Calculated properties

Q: What does r2SCAN give for Ag3Br4Cl in #8?
A: The volume is 27.3 Å3/atom.

Q: What does PBEsol give for Ge7Sb in #160?
A: The volume is 20.1 Å3/atom.

Task: estimate the r2SCAN result for BaIrNiAs2 in #119.
Answer: volume 20.9 Å3/atom

Q: What does MACE-MPA-0 (machine-learned potential) give for Sr4O3 in P-43m?
A: The volume is 27.9 Å3/atom.

Q: What does PBEsol give for Cr2Rh3Zn in #123?
A: The volume is 13.2 Å3/atom.

Q: What does MACE-MPA-0+D3(BJ) (machine-learned potential) give for Zr3TiSi4O16 in C2?
A: The volume is 9.8 Å3/atom.

Q: What does HSE06 give for Mg8N4H3F in R-3m?
A: The volume is 11.0 Å3/atom.

Q: What does HSE06 give for ZrV2Mn in Immm?
A: The volume is 14.5 Å3/atom.

Task: estimate the MS1 result for IrPdPtAgO6 in R3.
Answer: volume 11.8 Å3/atom

Task: estimate the PET-OMat-S (machine-learned potential) result for La5YP2As4 in #12.
Answer: volume 28.2 Å3/atom

Task: estimate the MACE-MPA-0+D3(BJ) (machine-learned potential) result for ordered Mo0.75W0.25Se1.5S0.5 in #8.
Answer: volume 19.9 Å3/atom

Q: What does PET-MAD-S 1.6 (machine-learned potential) give for BeGeN2 in Pna21?
A: The volume is 9.2 Å3/atom.